Simulation summary

* SnGe3C4, sheet: PET-OMat-S (machine-learned potential) (remark: doubtful: the cell and its end members may not have kept one structure) ΔE_mix vs. isostructural 2D GeC and 2D SnC 39.88 meV per atom